| compound | case | theory | remark | soft-mode frequency (E ∥ a) [1/cm] | soft phonon frequency for polarization along b [1/cm] | soft-mode wavenumber along c [1/cm] | proportion of the ionic dielectric response along a arising from the soft phonon | proportion of the ionic dielectric response along b arising from the soft phonon | relative contribution of the soft mode to the lattice dielectric constant along c |
|---|---|---|---|---|---|---|---|---|---|
| superlattice of alternating rutile TiO2 and SiO2 layers in the (001) orientation | 1 and 1 cation planes in turn, stress-free, space group Cmmm, the ideal rutile cell's axes a ≤ b | r2SCAN+rVV10 | this method missed its lab check; undoped rutile TiO2 comes out much too soft | 261 | 261 | 130 | 0.59 | 0.59 | 0.89 |
| rutile TiO2 | (111) film at -3% biaxial strain, space group Cm, the ideal rutile cell's axes a ≤ b | DFT-LDA | the same calculation in r2SCAN+rVV10 missed its lab check; functionals disagree on how polar it is; the cell is polar, so this may be a frozen ferroelectric's response; r2SCAN+rVV10 missed a lab check of how strain shifts anatase's soft mode; undoped rutile TiO2 comes out much too soft | 42 | 42 | 42 | 0.80 | 0.80 | 0.75 |
| anatase cell of 8 TiO2 units with 2 In and 2 Ta occupying Ti positions | lowest in energy of the arrangements tried, relaxed to σ_ij = 0, P-1 space group, indexed on the ideal anatase cell with a ≤ b | DFT (PBEsol) | the same calculation in r2SCAN+rVV10 missed its lab check | 124 | 46 | 263 | 0.12 | 0.28 | 0.12 |
| anatase cell of 8 TiO2 units with 2 In and 1 W occupying Ti positions | most stable arrangement identified, P1 cell fully relaxed at 0 GPa, ideal anatase axis convention with a ≤ b | DFT (PBEsol) | the same calculation in r2SCAN+rVV10 missed its lab check; the cell is polar, so this may be a frozen ferroelectric's response | 110 | 44 | 330 | 0.13 | 0.33 | 0.11 |
| rocksalt MgO | biaxially strained (111) film, ε = +1%, space group R-3m, pseudo-cubic frame with a ≤ b ≤ c | DFT (PBEsol) | the same calculation in r2SCAN+rVV10 missed its lab check; r2SCAN+rVV10 missed a lab check of how strain shifts anatase's soft mode | 375 | 375 | 375 | 0.33 | 0.33 | 0.33 |
| Ruddlesden-Popper Sr2TiO4 | (001) film at -3% biaxial strain, space group Cmce, the ideal Ruddlesden-Popper cell's axes a ≤ b | r2SCAN+rVV10 | this method missed its lab check; r2SCAN+rVV10 missed a lab check of how strain shifts anatase's soft mode | 232 | 232 | 225 | 0.28 | 0.28 | 0.35 |
| anatase TiO2 with 2 Er for Ti and 1 O vacancy in 12 formula units | lowest arrangement found, stress-free, space group P1, the ideal anatase cell's axes a ≤ b | DFT (PBEsol) | the same calculation in r2SCAN+rVV10 missed its lab check; the cell is polar, so this may be a frozen ferroelectric's response | 98 | 130 | 361 | 0.14 | 0.12 | 0.10 |
| rutile TiO2 with 2 Al_Ti and 2 H_i per 8-f.u. cell | space group P1, lowest-energy configuration sampled, fully relaxed at zero pressure, a ≤ b in the parent rutile frame | DFT-LDA | the same calculation in r2SCAN+rVV10 missed its lab check; undoped rutile TiO2 comes out much too soft | 153 | 116 | 137 | 0.22 | 0.33 | 0.41 |
| rutile TiO2 with 1 Si for Ti in 8 formula units | (110) film clamped to the lattice of IrO2, space group Cm, the ideal rutile cell's axes a ≤ b | r2SCAN+rVV10 | this method missed its lab check; for one orientation of the dopants; the cell is polar, so this may be a frozen ferroelectric's response; r2SCAN+rVV10 missed a lab check of how strain shifts anatase's soft mode; undoped rutile TiO2 comes out much too soft | 136 | 136 | 214 | 0.15 | 0.15 | 0.10 |
| perovskite modification of SrTiO3 | space group R3c, zero stress, pseudocubic axes with a ≤ b ≤ c | DFT (PBEsol) | the same calculation in r2SCAN+rVV10 missed its lab check; functionals disagree on whether it's polar; the soft mode is very sensitive to the pseudopotentials; the cell is polar, so this may be a frozen ferroelectric's response; its symmetry isn't settled; omits the quantum motion that keeps real SrTiO3 non-polar | 23 | 23 | 23 | 0.11 | 0.11 | 0.44 |
| rutile-structured TiO2 with 2 scandium substituted for titanium and 1 missing oxygen atom per 8 formula units | +2% biaxially strained (001) film, most stable arrangement identified, orthorhombic Imm2, axes as in ideal rutile, taking a ≤ b | r2SCAN+rVV10 | this method missed its lab check; r2SCAN+rVV10 missed a lab check of how strain shifts anatase's soft mode; undoped rutile TiO2 comes out much too soft | 92 | 92 | 272 | 0.11 | 0.11 | 0.48 |
| perovskite modification of CaHfO3 | P21/m phase, (001) film, biaxial strain of -1%, a ≤ b in pseudocubic notation | r2SCAN+rVV10 | this method missed its lab check; r2SCAN+rVV10 missed a lab check of how strain shifts anatase's soft mode | 198 | 93 | 198 | 0.19 | 0.15 | 0.24 |
| rutile TiO2 | (100) film strained 50% of the way to the lattice of RuO2, space group Pnn2, the ideal rutile cell's axes | DFT-LDA | the same calculation in r2SCAN+rVV10 missed its lab check; functionals disagree on how polar it is; the cell is polar, so this may be a frozen ferroelectric's response; r2SCAN+rVV10 missed a lab check of how strain shifts anatase's soft mode; undoped rutile TiO2 comes out much too soft | 110 | 116 | 65 | 0.98 | 0.98 | 1 |
| perovskite BaZrO3:Ca (1 Ca_Ba per 8 f.u.) | stress-free, space group Pm, pseudocubic axes a ≤ b ≤ c | DFT (PBEsol) | the same calculation in r2SCAN+rVV10 missed its lab check; the cell is polar, so this may be a frozen ferroelectric's response | 114 | 122 | 128 | 0.16 | 0.12 | 0.12 |
| TiO2 with a rutile-type crystal structure | (101) film strained 25% of the way to the lattice of MoO2, space group P1, the ideal rutile cell's axes | r2SCAN+rVV10 | this method missed its lab check; its symmetry isn't settled; r2SCAN+rVV10 missed a lab check of how strain shifts anatase's soft mode; undoped rutile TiO2 comes out much too soft | 91 | 94 | 91 | 0.33 | 0.16 | 0.48 |
| perovskite modification of NdInO3 | equilibrium Pnma lattice, pseudocubic axes a, b, c from shortest to longest | DFT-LDA | the same calculation in r2SCAN+rVV10 missed its lab check | 111 | 149 | 149 | 0.22 | 0.18 | 0.18 |